DFT results

rev-vdW-DF2 predicts that the band of the antisymmetric N-C stretch of CH3 bonded to N (3 modes per cell) at the reacting site after the step O-H* + Hf(NMe2)4 → O-Hf(NMe2)3* + HNMe2 on OH/H-terminated AlN(10-10) (one OH on each surface Al, one H on each surface N) (slab model with a cell area of 0.9 nm²) (remark: the product may have lower forms) has an average interatomic distance in the bonds that stretch of 1.452 Å.

collision-limit rate theory on r²SCAN-D4//ωB97X-D3(BJ) predicts that the reaction of SiH2I2 with HN(CH3)2 to form SiH2IN(CH3)2 and HI in the gas phase (remark: the same calculation in ωB97M-V missed its lab check on rates; no saddle was found, and the real rate may be far lower) has an upper bound on log10(k_∞/cm³ molecule⁻¹ s⁻¹) at 100 °C of -11.4, an upper bound on log10(k_∞/cm³ molecule⁻¹ s⁻¹) at 200 °C of -11.2, an upper bound on log10(k_∞/cm³ molecule⁻¹ s⁻¹) at 300 °C of -11.1 and an upper bound on log10(k_∞/cm³ molecule⁻¹ s⁻¹) at 400 °C of -11.0.